Formula & Symmetry & Case & Theory & Remark & Result \\
\hline
Ni(dmap)2 adsorbed on Ni/Si-terminated NiSi(111) precovered with 5.2 Cl per nm² & - & 1.54 nm² cell, dmap: 1-dimethylamino-2-propoxide & rev-vdW-DF2 & the layer rearranges into a higher form than its reference, and a lower one may exist; the search may have missed a lower arrangement of the layer & shortest Ni–Si bond length between adsorbate and surface 2.17 angstrom; shortest bond between an Ni atom of the adsorbate and an Ni atom of the surface 2.71 angstrom; shortest O–Si bond length between adsorbate and surface 1.70 angstrom; longest C–C bond in the adsorbed species 1.54 angstrom; longest C–O bond in the adsorbed species 1.48 angstrom; Ni–N bond length in the adsorbate 2.11 angstrom \\
Ta & Im-3m & Be on a lattice site (Be_Ta) & r2SCAN & not checked against measurements & heat of solution of Be from bulk beryllium 0.97 eV \\
α-cristobalite SiO2(101) slab with 4.9 single Si–OH groups per square nanometer of surface & - & reaction In-O-H* + SiH3(NiPr2) → In-O-SiH3* + HNiPr2 (next cycle's ligand exchange; following O-H* + InMe3 → O-InMe2* + CH4 and then O-InMe2* + H2O → O-InMe(OH)* + CH4 and then O-InMe(OH)* + H2O → O-In(OH)2* + CH4; the grafted In is bonded to one O and one OH of the surface), simulation box cross-sectional area: 1.63 nm2 & HSE06-D3(BJ)//r2SCAN+rVV10 & not checked against measurements; other bonds change too; the starting surface has a lower form & reaction energy from separated reactants to separated products -0.69 eV; ΔE (separated reactants → adsorbed products, before desorption) -2.03 eV; energy of desorption of the volatile reaction product 1.34 eV \\
inward diffusion of B at the Cu(110) surface & - & 1.8 B atoms/nm², from its most stable site on the surface to that up to 2.15 Å deep & RPBE + harmonic transition-state theory on rescaled rev-vdW-DF2 geometries and vibrations & not checked against measurements; the saddle leads to a state with a displaced host atom & log₁₀ rate constant (s⁻¹) at 200 °C 10.5; log₁₀ rate constant (s⁻¹) at 300 °C 10.9; log₁₀ rate constant (s⁻¹) at 400 °C 11.2 \\
Al vacancy near the SiO2/polar-Al0.25Ga0.75N interfaces & - & IF 1, metal-face (0001) Al0.25Ga0.75N against SiO2, depth 5.9 Å in Al0.25Ga0.75N, NN: 4 N & TASK & one site in one model; a broken-symmetry spin state; the same calculation in HSE06 missed its lab check & Fermi level position above the Al0.25Ga0.75N VBM where the stable charge state changes between 0 and -1 0.59 eV \\
elementary step HCOOH* → HCOO* + H* on the Ru(0001) surface precovered by 1.3 chd nm⁻² & - & 1.59 nm² cell, chd: 1,3-cyclohexadiene & rev-vdW-DF2 & not checked against measurements; the search may have missed a lower arrangement of the layer & reaction energy E_rxn, non-interacting separate adsorbates -1.20 eV \\
substitutional N_Si near the interface of SiO2 with an Si(001) substrate & - & 1.5 Å into the Si from interface 2, at a site bonded to 2 O + 2 Si, Fermi level at the VBM of Si, against N2 molecules and Si & HISS & one site in one model; a nearby site is lower; a lower state of another sort isn't counted; includes a wider rearrangement of the stack; its rebonding leaves an atom further out short of a bond; not checked against measurements & E_form(q = -1) 3.22 eV \\
o-HfO2 & Pca21 & Y–La complex (Y_Hf–La_Hf), charge -1, spin 1/2, about C1 symmetry, nucleus: O with 1 O at 2.12 Å, 3 Hf at 2.18 to 2.23 Å and 1 Y at 2.40 Å, 2.12 Å from the atom with the most spin & HSE06 & this charge is never the stable one; the electron may be partly the host's own & p-projected spin magnetization within the atom's PAW sphere 0.308 electrons \\
pyridine adsorbed on GaN(10-10), with one NH2 on each top Ga and one H on each top N & - & intact molecule, surface coverage 1.01 nm^-2 & r2SCAN+rVV10 & - & adsorbate net charge from Bader analysis 0.00 e; vacuum-level change caused by the adsorbate -0.20 eV \\
gaseous Ru(vtms)(CO)3 & - & name: tricarbonyl(vinyltrimethylsilane)ruthenium & ωB97M-V//ωB97X-D3(BJ) & - & weight of Ru-centered 4d orbitals in the rearranged anion's excess-electron orbital 42 %; weight of C-centered 2p orbitals in the rearranged anion's excess-electron orbital 23 %; weight of C-centered 2s orbitals in the rearranged anion's excess-electron orbital 13 %; weight of O-centered 2p orbitals in the rearranged anion's excess-electron orbital 9 %; portion of the attached electron's MO in the rearranged anion not spanned by the occupied free-atom shells 9 %; ⟨r²⟩^(1/2) of the extra electron's orbital in the rearranged anion 1.9 angstrom \\
H2 adsorbed on Mo(321) with an Cl precoverage of 7.2 nm⁻² & - & slab area 1.11 × 10⁻¹⁴ cm² per cell & RPBE//rev-vdW-DF2 & the same calculation in rev-vdW-DF2 missed its lab check on clean surfaces & adsorption energy E_ads (negative = bound) -0.05 eV \\
Ge_i in a-SiOCN:H (11% H) & - & charge 0 e, most stable site in each amorphous cell, cell-averaged & PBEsol on r2SCAN geometries & not checked against measurements; the glass is a bond-switching model & insertion energy relative to bulk Ge 1.48 eV; solution energy with a gas-phase Ge atom as reference -2.67 eV \\
Ga3AlP4 & P-43m & Rh on Al's site, an ordered alloy & r2SCAN with HSE06 band edges & less sure for a partly filled d or f shell; a lower state may be missing & (+1/-1) CTL above the VBM 0.97 eV; (+1/-1) CTL below the CBM 1.31 eV \\
alpha-Al2O3 & - & H–Zn complex (H_i–Zn_Al), most stable configuration of each charge state & HSEsol & not checked against measurements & (+1/0) CTL above the VBM 0.50 eV; pressure coefficient of the (+1/0) transition level relative to the valence band maximum -8 meV/GPa; pressure coefficient of the (+1/0) transition level relative to the conduction band, as depth below the CBM 57 meV/GPa \\
the reaction AlClF* → AlCl* + F* on Al-terminated D023-ZrAl3(110) & - & - & r2SCAN+rVV10//rev-vdW-DF2 & this method puts whole depositions too far uphill & reaction energy E_rxn, non-interacting separate adsorbates 0.24 eV \\
a-In-Zn-O (cation ratio In:Zn = 1:3) & - & Zn atom (bonded to 5 O at 2.02 to 2.14 Å), melt-quench model no. 5, without defects & LAK on r2SCAN geometries & such values missed their lab check; a learned potential made the glass; the sign means little, as η is near 1 & nuclear quadrupole coupling constant C_Q of ⁶⁷Zn -14.7 MHz \\
MgZn3Se4 (magnesium zinc selenide) & P-43m & Ir-for-Mg substitution (Ir_Mg), ordered phase of the alloy & r2SCAN & - & QTAIM charge of the Ir atom with the defect in the +3 charge state 0.34 e; QTAIM charge of the Ir atom with the defect in the +2 charge state 0.33 e; QTAIM charge of the Ir atom with the defect in the +1 charge state 0.29 e; QTAIM charge of the Ir atom with the defect in the 0 charge state 0.24 e; QTAIM charge of the Ir atom with the defect in the -1 charge state 0.02 e \\
In-Ga-Zn oxide (amorphous, 1:3:6 metal atomic ratio) & - & O atom (bonded to 1 Ga and 3 Zn; 3.12 Å from the defect) at an O vacancy holding two H (charge +2; as one H on metal and a hydroxyl; the missing O was bonded to 4 Zn; nearest metals Zn at 1.8 Å, Zn at 2.1 Å, Zn at 2.7 Å, Zn at 2.9 Å and Ga at 3.5 Å) & r2SCAN & such values missed their lab check; a learned potential made the glass & ¹⁷O quadrupolar coupling constant C_Q 2.97 MHz; quadrupolar asymmetry parameter ηQ 0.40 \\
amorphous In-Zn oxide (In:Zn = 2:1) & - & O atom (bonded to 3 In; to 4 In without the defect; 2.30 Å from the defect) at an O vacancy (charge +2; the missing O was bonded to 3 In; nearest metals In at 2.1 Å, In at 2.5 Å, In at 2.8 Å, Zn at 3.0 Å and Zn at 3.3 Å) & HSE06 on r2SCAN geometries & such values missed their lab check; a learned potential made the glass; includes a lasting rearrangement of the glass & ¹⁷O quadrupolar coupling constant C_Q 3.82 MHz \\
AlI adsorbed on Al/Cu-terminated θ-CuAl2(101) & - & - & rev-vdW-DF2 & this method missed its lab check on binding energies & G_ads (harmonic), 10 Pa, 200 °C -0.79 eV; G_ads (harmonic), 10 Pa, 300 °C -0.55 eV; G_ads (harmonic), 10 Pa, 400 °C -0.31 eV \\
bare GaAs(110) & - & reaction PH3(g) → PH2* + H* (dissociative adsorption; PH2 goes to the Ga atom and H to the Sb atom) at two bonded surface atoms (bare Ga and bare Sb), slab model with a 1.35 nm² lateral cell & r2SCAN+rVV10 & - & d(P-Ga) of the new bond, product 2.32 angstrom; d(H-Sb) of the new bond, product 1.75 angstrom \\
4H-CSi & P63mc & Mg–Ga complex (Mg_Si–Ga_Si), 4H polytype, charge 0, spin 3/2, on the hexagonal site of Si and the quasi-cubic site of Si, about Cs symmetry, nucleus: Si with 4 C at 1.82 to 1.89 Å, 1.82 Å from the atom with the most spin, mean of 2 alike & r2SCAN on HSE06 geometries & - & Voronoi atomic spin population ρ 0.004 electrons \\
β-Si3N4(0001) with 6.0 NH2/nm² and 6.0 NH/nm² & - & band of the Hf-N stretch of N bonded to two C and Hf (mixed with the skeletal bend at N bonded to two C and Hf; one mode per cell) at the reacting site after the step N-Hf(NH2)(NMe2)2* + NH3 → N-Hf(NH2)2(NMe2)* + HNMe2 (earlier: Hf(NMe2)4 binds at N-H and loses NMe2 as HNMe2, then NH3 replaces the grafted group's NMe2 with NH2, releasing HNMe2), computational cell 1.5 nm² in area & PBEsol & not checked against measurements; another conformer than in r2SCAN+rVV10; the product may have lower forms; less sure, as it couples to atoms that were held; rough, from few k-points & infrared band strength per cell, summed over the two in-plane axes 41 km/mol \\
thermal ALD of Ni2Si on Ni-terminated δ-Ni2Si(100) (axes b < a < c) from Ni(dmap)2, then Si2H6 & - & doses: 10 Pa for 2 s then 100 Pa for 10 s, with 5 s purges, dmap: 1-dimethylamino-2-propoxide & a mean-field microkinetic model on rev-vdW-DF2 (worse than guessing on published processes) & this model missed its lab check; growth from the precursor alone may be false; the model has no sink for the precursor's carbon, so any that stays limits growth; saturation is unsure, as dense layers rebuild the surface; no growth of Ni2Si, with solid SiO2 favoured; that may be false, as this functional puts deposition too far uphill & net Ni gain per ALD cycle at a substrate temperature of 300 °C 0.00 atoms/nm²; net Si gain per ALD cycle at a substrate temperature of 300 °C 0.00 atoms/nm² \\
hydroxylated monoclinic-phase ZrO2(-111) at 4.5 bridging OH per nm² & - & reaction O-AlEt2* + H2O → O-AlEt(OH)* + C2H6 (co-reactant's ligand exchange; following O-H* + AlEt3 → O-AlEt2* + C2H6; the grafted Al is bonded to two O of the surface), simulation box cross-sectional area: 1.33 nm2 & HSE06-D3(BJ)//r2SCAN+rVV10 & r2SCAN+rVV10 missed its lab check on barriers; a higher saddle may lie on the way; a lower path may exist; other bonds change too; the barrier may be largely the molecule's release from another site & E(TS) − E(adsorbed products) 2.69 eV \\
dissociation of adsorbed AlH2(N(CH3)2) into adsorbed AlH2 and adsorbed N(CH3)2 on Al-terminated Ni2Al3(10-11) & - & - & rev-vdW-DF2 & this method puts whole depositions too far uphill & reaction energy E_rxn, non-interacting separate adsorbates 0.06 eV \\
F⁻ attack on the Si-N bond of SiF2-NH in the SiF2NH(SiH2NH)3 ring, a silicon nitride cluster model, in water & - & 3 additional explicit water molecules, 1 M etchant, associative mechanism & ωB97M-V/SMD//B3LYP-D4 & this method missed its lab check; ωB97M-V's Si-N barriers are far below those from measured etch rates & gas-phase electronic term ΔE‡_gas of the Gibbs energy of activation at 25 °C 96.8 kJ mol⁻¹; continuum solvation correction ΔΔG_solv to the free-energy barrier at 25 °C -32.2 kJ mol⁻¹; ZPE contribution to ΔG‡ at 25 °C -0.7 kJ mol⁻¹; thermal enthalpy component of the free energy barrier at 25 °C -1.3 kJ mol⁻¹; entropic contribution (−TΔS‡) to the Gibbs free energy of activation at 25 °C 1.7 kJ mol⁻¹ \\
orthorhombic (Pca2_1) HfO2(111) ferroelectric capacitor with Ru(0001) electrodes at zero bias & - & 6 cation planes thick, hcp Ru strained to fit the film, abrupt single-domain model, polarization counted from cubic fluorite, with 1/2 O added and 1/2 H added for each outermost cation at its top interface, polarized toward the top interface, at the interface that the polarization points away from & r2SCAN+rVV10 & not checked against measurements & distance between the film's outermost cation plane and the first electrode plane 2.90 angstrom; intralayer buckling of the electrode's 1st layer 0.15 angstrom; σ_Bader (electrode half next to the interface) 1.29 e/nm²; mean O Bader charge (outermost O sites of the film) -1.24 e; maximum height of the film's O atoms above its outermost cation plane 0.98 angstrom \\
a 6-atom Pd cluster on bare NiAl(110) & - & lowest heaped or upright form & r2SCAN+rVV10 & - & smallest Pd-Pd separation within the cluster 2.66 angstrom; shortest interatomic distance to Al in the surface 2.37 angstrom; Q_Bader of the cluster -4.02 e; net Hirshfeld spin moment of the cluster 0.0 Bohr magnetons; binding energy of the cluster to the surface, relative to the free cluster in the same frozen geometry (positive if bound) 14.76 eV \\
surface step AlH3(N(CH3)3)* → AlH3* + N(CH3)3* on the Al/Ru-terminated RuAl(110) surface & - & - & harmonic transition-state theory on RPBE//rev-vdW-DF2 & it probably has a faster way to split & log10(kf/s⁻¹) at 200 °C 7.3; log10(kf/s⁻¹) at 300 °C 8.5; log10(kf/s⁻¹) at 400 °C 9.3; log10(k_rev/s⁻¹) at 300 °C, per site at unit coverages 10.9; log10 γ at 300 °C, γ = reaction probability per gas-surface collision 0.0 \\
reaction NbF5* → NbF4* + F* on Si-terminated NbSi2(10-12) precovered with 13.7 F per nm² & - & slab area 1.53 × 10⁻¹⁴ cm² per cell & rev-vdW-DF2 & this method missed its lab check on clean surfaces' barriers; the surface itself rearranges; an adsorbed state may be short-lived; it may split as it lands; the layer rearranges into a higher form than its reference, and a lower one may exist; may include a further rebuilding of the surface; no saddle, and the path may rise further & proposed-path barrier height above the adsorbed initial state 2.76 eV \\
the reaction TiCpCl3(g) + 17/3 SiH2Cl2(g) → TiSi2(s) + 5/3 CH3CCH(g) + 11/3 SiCl2(g) + 4/3 H2(g) + 7 HCl(g) & - & - & CCSD(T) with measured sublimation enthalpies and rev-vdW-DF2's formation energy of the solid & - & ΔH_rxn(298 K) 12.97 eV \\